First-principles data

Formula, Symmetry, System, Theory, Remark, Defect formation energy [eV]
monoclinic ThCaLi2Te4, #10, "neutral lithium vacancy (site 1 of 2), 32-atom simulation cell, with respect to the elemental phases", r2SCAN+SOC, doubtful: it includes the strain energy of another functional's geometry, 2.5
cubic TiSiO4, #216, "neutral antisite titanium on the silicon sublattice, 24-atom simulation cell, with respect to the elemental phases", DFT (PBEsol), -, -0.2
Y6SbTe3S2, C2/m, "neutral Y vacancy (site 1 of 2), 36-atom cell, from the pure elements", MACE-MPA-0 (machine-learned potential), -, 1.3
rhombohedral CuRb2Cs3Sb2, #166, "neutral antimony vacancy, 32-atom simulation cell, with respect to the elemental phases", r2SCAN+rVV10, doubtful: it includes the strain energy of another functional's geometry, 4.0
PtPd3In4, R3, "neutral Pt vacancy, 32-atom cell, from the pure elements", r2SCAN+SOC, -, 1.2
ordered PtS0.5Se1.5, -, "neutral platinum vacancy (next to 2 S and 4 Se) in a sheet, 24-atom simulation cell, with respect to the elemental phases", DFT (PBEsol), -, 3.5
monoclinic La6Sb3As2Te, #12, "neutral lanthanum vacancy (next to 3 As and 3 Sb), 36-atom simulation cell, with respect to the elemental phases", DFT (r2SCAN), -, 5.0
orthorhombic ZrGeSiN4, #24, "neutral nitrogen vacancy (4-fold site), 28-atom simulation cell, with respect to the elemental phases", DFT (r2SCAN), -, 3.0
Ta15Ru, Pm-3m, "neutral Ru-on-Ta antisite (site 4 of 4), 32-atom cell, Ru-rich", hybrid DFT (HSE06), doubtful: it includes the strain energy of another functional's geometry, -1.3
monoclinic Cu6Pd6Y, #12, "neutral copper vacancy (site 1 of 2), 26-atom simulation cell, with respect to the elemental phases", DFT (r2SCAN), -, 1.2
orthorhombic Ti2HfSiO8, #44, "neutral titanium vacancy (site 2 of 2), 48-atom simulation cell, with respect to the elemental phases", r2SCAN+D3(BJ), doubtful: the cell's symmetry or starting geometry may have kept it from a lower structure, 15.1
Pt2Se3Te, P1, "neutral Pt vacancy (next to 3 Se and 3 Te), 36-atom cell, from the pure elements", HSE06+D3(BJ), doubtful: it includes the strain energy of another functional's geometry, 3.2
cubic Mo2VNb, #225, "neutral antisite molybdenum on the niobium sublattice, 32-atom simulation cell, with respect to the elemental phases", r2SCAN+SOC, -, -0.1
monoclinic TaCr3Ag2S8, #10, "neutral sulfur vacancy (next to 2 Ag and 3 Cr), 28-atom simulation cell, with respect to the elemental phases", hybrid DFT (HSE06), not the ground state; doubtful: it includes the strain energy of another functional's geometry, 2.3
monoclinic Mo3VGe5Si3, #6, "neutral antisite vanadium on the molybdenum sublattice (site 1 of 3), 24-atom simulation cell, with respect to the elemental phases", DFT (LDA), doubtful: it includes the strain energy of another functional's geometry, 0.3
orthorhombic In6P2AsSb3, #25, "neutral indium vacancy (site 2 of 6), 24-atom simulation cell, with respect to the elemental phases", DFT (r2SCAN), -, 3.0
orthorhombic Al4Ga2P3As3, #25, "neutral aluminum vacancy (site 2 of 4), 24-atom simulation cell, with respect to the elemental phases", DFT (PBEsol), -, 4.3
RhF3, Fd-3m, "neutral F vacancy, 32-atom cell, F-rich", hybrid DFT (HSE06), doubtful: it includes the strain energy of another functional's geometry, 4.3
orthorhombic ZnSn2O3, #59, "neutral oxygen vacancy (next to 2 Sn and 2 Zn), 24-atom simulation cell, with respect to the elemental phases", hybrid DFT (HSE06), doubtful: it includes the strain energy of another functional's geometry, 3.7
NaAuSe2, P21/c, "neutral O interstitial, 32-atom cell, from the pure elements", r2SCAN+D3(BJ), doubtful: it includes the strain energy of another functional's geometry, -0.9
orthorhombic In2Ag5Au, #55, "neutral antisite indium on the silver sublattice (site 2 of 3), 32-atom simulation cell, with respect to the elemental phases", DFT (PBEsol), -, 0.3
Ni2CuIn, I-4m2, "neutral Ni vacancy (site 2 of 2), 32-atom cell, from the pure elements", DFT (r2SCAN), -, 0.4
monoclinic W6Ta5Hf, #12, "neutral interstitial nitrogen, 24-atom simulation cell, with respect to the elemental phases", DFT (PBEsol), -, -2.2
tetragonal GaRu3Ti2, #123, "neutral gallium vacancy, 24-atom simulation cell, with respect to the elemental phases", BEEF-vdW, doubtful: it includes the strain energy of another functional's geometry, 3.1
orthorhombic Pb4Mg2S5Se, #25, "neutral sulfur vacancy (site 2 of 5), 24-atom simulation cell, with respect to the elemental phases", DFT (LDA), doubtful: it includes the strain energy of another functional's geometry, 2.7
tetragonal MoSi, #129, "neutral interstitial hydrogen, supercell size: 32 atoms, chemical potential limit: Mo-rich", r2SCAN+D3(BJ), -, 0.4
hexagonal BiPtLa, #186, "neutral platinum vacancy, 54-atom simulation cell, with respect to the elemental phases", DFT (PBEsol), -, 1.1
monoclinic ordered Mg0.125Zn0.875O, #5, "neutral zinc vacancy (site 4 of 4), 32-atom simulation cell, with respect to the elemental phases", MS0, doubtful: it includes the strain energy of another functional's geometry, 5.6
monoclinic SnSi3C2Ge2, #6, "neutral silicon vacancy (site 3 of 6), 32-atom simulation cell, with respect to the elemental phases", DFT (PBEsol), -, 0.4
orthorhombic ordered Cd0.5Zn0.5O, #65, "neutral oxygen vacancy (next to 2 Zn), 32-atom simulation cell, with respect to the elemental phases", DFT (PBEsol), -, 3.1
cubic PtV15, #221, "neutral vanadium vacancy (site 1 of 4), supercell size: 32 atoms, chemical potential limit: V-rich", rMS-RPBEl, doubtful: it includes the strain energy of another functional's geometry, 2.8
hexagonal MoTa2N3, #189, "neutral nitrogen vacancy, 36-atom simulation cell, with respect to the elemental phases", SCAN+rVV10, doubtful: it includes the strain energy of another functional's geometry, 2.4